First-principles data

formula  symmetry  method  remark  energy per atom referenced to the P4mm structure [meV/atom]
tausonite (strontium titanium oxide)  -  GGA-PBEsol  -  0.09
ilmenite-type magnesium metagermanate  R-3, #148  DFT-LDA  doubtful: it includes the strain energy of another functional's geometry  -325.0